Calculated properties

Crystal  Space group  Case  Functional  Remark  Result
Ta2NbRu  Fm-3m  -  rMS-RPBEl  -  mean atomic volume 16.5 Å³ per atom
GaAl6N3As4  R3m  -  PET-MAD-S 1.6 (machine-learned potential)  -  C44 46.07 GPa; ν (Hill average) 0.284; Vickers hardness H_V from an empirical formula 7.347 GPa; longitudinal sound speed in the polycrystalline material 6.381 km/s; transverse wave speed c_T in a polycrystalline solid 3.503 km/s; Debye temperature Θ_D from the average sound velocity 450.8 K
CuTlO2  R-3m  -  r2SCAN meta-GGA  without LO-TO splitting  ω_max(Γ) 610 1/cm
ordered Zn0.2Cd0.8S0.4Te0.6  R3m  -  MACE-MPA-0 (machine-learned potential)  -  heat of formation -0.52 eV/atom
CaCoCu2O4  P4/mmm  -  DFT (PBEsol)  -  mean atomic volume 11.6 Å³ per atom
LiInSn2O6  R3  -  DFT (PBEsol)  -  C33 219.9 GPa; C44 76.49 GPa; ν (Hill average) 0.278; longitudinal sound speed in the polycrystalline material 6.142 km/s; transverse wave speed c_T in a polycrystalline solid 3.404 km/s; Debye temperature Θ_D from the average sound velocity 497.0 K
ordered Sn0.5Ge0.2Si0.3  Imm2  (100) plane strained biaxially by -2.4%  r2SCAN meta-GGA  -  lowest optical phonon frequency at Γ (imaginary shown as negative) 30.78 1/cm
Zr2RuRh  Fm-3m  -  SCAN  -  heat of formation -0.81 eV/atom